Calculated properties

Within r2SCAN, Na2CdSe2 (space group P3m1) is found to have a density of 4.18 g/cm³, an energy above competing phases of 32 meV/atom and a cohesive energy of 2.71 eV/atom.
Within r2SCAN, Ra3AsAtI2 (space group Pmmm) is found to have a density of 5.53 g/cm³.
Ba2FeWO6 (space group P-6m2) was studied in r2SCAN+U, where its density equals 7.27 g/cm³ and its energy above competing phases equals 146 meV/atom.
Within r2SCAN, Cr2SbO3(BO3) (space group R3) is found to have a density of 4.45 g/cm³, an energy above competing phases of 52 meV/atom and a cohesive energy of 5.45 eV/atom.
the strontium actinium hafnium oxide SrAc2HfO6 (space group P21/c) was studied in r2SCAN, where its density equals 8.43 g/cm³, its energy above competing phases equals 29 meV/atom and its cohesive energy equals 6.82 eV/atom.
Within r2SCAN+rVV10, Na2LiLuBi2 intermetallic (space group P-4m2) is found to have a density of 5.84 g/cm³, an energy above competing phases of 54 meV/atom and a cohesive energy of 2.88 eV/atom.
the cesium lanthanum copper telluride CsLaCuTe3 (space group Cmcm) was studied in r2SCAN+rVV10, where its density equals 5.45 g/cm³, its energy above competing phases equals 96 meV/atom, its cohesive energy equals 3.89 eV/atom and its states at Fermi level equals 0.88 per eV per atom.
TlReO4 (space group I41/a) was studied in r2SCAN+rVV10, where its density equals 7.18 g/cm³ and its cohesive energy equals 5.28 eV/atom. When TlReO4 (phase not stated) is measured, the density is 6.89 g/cm³.
Within r2SCAN+rVV10, KBi2Cl7 (space group P1) is found to have a density of 3.83 g/cm³, an energy above competing phases of 51 meV/atom and a cohesive energy of 2.94 eV/atom.
LiLuOS (space group P4/nmm) was studied in r2SCAN+rVV10, where its density equals 6.40 g/cm³, its energy above competing phases equals 85 meV/atom and its cohesive energy equals 5.68 eV/atom.
Au2Ga2Sn intermetallic (space group P63/mmc) was studied in r2SCAN, where its density equals 10.62 g/cm³, its energy above competing phases equals -10 meV/atom, its cohesive energy equals 3.35 eV/atom and its states at Fermi level equals 0.31 per eV per atom.
Hf(AsO4)Cl (space group P21/m) was studied in r2SCAN, where its density equals 5.97 g/cm³ and its cohesive energy equals 5.38 eV/atom.
iron oxyfluoride (FeOF) (space group I41md) was studied in r2SCAN, where its density equals 4.63 g/cm³, its energy above competing phases equals 46 meV/atom and its cohesive energy equals 4.86 eV/atom. Experimentally, FeOF (rutile, P42/mnm) has a density of 4.55 g/cm³ (single crystal, X-ray density, X-ray cell).
SrLa2Pt3Bi4 intermetallic (space group I-42d) was studied in r2SCAN, where its density equals 10.96 g/cm³, its energy above competing phases equals 60 meV/atom, its cohesive energy equals 4.50 eV/atom and its states at Fermi level equals 0.99 per eV per atom.
EuAc3O4S2 (space group P3m1) was studied in r2SCAN, where its density equals 7.59 g/cm³, its energy above competing phases equals 31 meV/atom and its cohesive energy equals 6.24 eV/atom.
CN2S2Br2 (space group P21/m) was studied in r2SCAN+D4, where its density equals 2.90 g/cm³ and its energy above competing phases equals 273 meV/atom.
the lanthanum iridium silicide La2IrSi (space group Pmc21) was studied in r2SCAN, where its density equals 8.22 g/cm³, its cohesive energy equals 5.74 eV/atom and its states at Fermi level equals 0.90 per eV per atom.
Within r2SCAN, the lutetium zirconium nickel hydride LuZrNi2H6 (space group Amm2) is found to have a density of 7.89 g/cm³, an energy above competing phases of 6 meV/atom, a cohesive energy of 3.85 eV/atom and a states at Fermi level of 0.31 per eV per atom.
Within PBE, the strontium vanadium iodide Sr2VI6 (space group R-3) is found to have a density of 3.87 g/cm³, an energy above competing phases of 31 meV/atom and a cohesive energy of 3.12 eV/atom.
Within PBE, L10 VIr is found to have a density of 14.53 g/cm³, an energy above competing phases of 27 meV/atom, a cohesive energy of 6.86 eV/atom and a states at Fermi level of 1.11 per eV per atom.
the strontium beryllium silicide SrBeSi (space group P-6m2) was studied in r2SCAN, where its density equals 3.20 g/cm³, its energy above competing phases equals 47 meV/atom, its cohesive energy equals 3.74 eV/atom and its states at Fermi level equals 0.32 per eV per atom.
the lead scandium oxide PbSc2O4 (space group Cmcm) was studied in PBEsol, where its density equals 6.71 g/cm³.
Within r2SCAN, monoclinic ReO2 (space group P21/c) is found to have a density of 11.16 g/cm³, an energy above competing phases of 92 meV/atom, a cohesive energy of 5.96 eV/atom and a states at Fermi level of 0.44 per eV per atom. In the lab, it shows a density of 11.4 g/cm³ (distorted rutile).
MnBe2 intermetallic (space group P63/mmc) was studied in r2SCAN, where its density equals 4.32 g/cm³, its energy above competing phases equals -116 meV/atom, its cohesive energy equals 3.85 eV/atom and its states at Fermi level equals 0.19 per eV per atom. When it is measured, the density is 4.494 g/cm³ (X-ray density).
the silver mercury oxide Ag2HgO2 (space group C2/c) was studied in r2SCAN+rVV10, where its density equals 8.84 g/cm³, its energy above competing phases equals 62 meV/atom and its cohesive energy equals 2.78 eV/atom.
Co3Ga3Ge (space group R3m) was studied in r2SCAN, where its density equals 8.56 g/cm³, its cohesive energy equals 3.94 eV/atom and its states at Fermi level equals 0.377 per eV per atom.
Within r2SCAN, antifluorite potassium hexachloropalladate(IV) is found to have a density of 2.84 g/cm³, an energy above competing phases of -112 meV/atom and a cohesive energy of 2.91 eV/atom.
Within r2SCAN, BBO (BaB2O4) (space group P21/c) is found to have a density of 4.72 g/cm³, an energy above competing phases of 5 meV/atom and a cohesive energy of 6.57 eV/atom. When BaB2O4 (β, R3c) is measured, the density is 3.85 g/cm³ (298 K).
LaLu2Pt2 (space group P3m1) was studied in r2SCAN, where its density equals 11.73 g/cm³, its cohesive energy equals 5.87 eV/atom and its states at Fermi level equals 0.398 per eV per atom.
Within r2SCAN, CeNi2 (space group Fd-3m) is found to have a density of 9.46 g/cm³, an energy above competing phases of 35 meV/atom, a cohesive energy of 4.74 eV/atom and a states at Fermi level of 1.44 per eV per atom.
Within r2SCAN+U, Na2Al2Ti2O7 (space group P1) is found to have a density of 3.40 g/cm³ and an energy above competing phases of 56 meV/atom.
CsIn3As2Te2 (space group I-4m2) was studied in r2SCAN+rVV10, where its density equals 5.44 g/cm³, its energy above competing phases equals 23 meV/atom and its cohesive energy equals 3.10 eV/atom.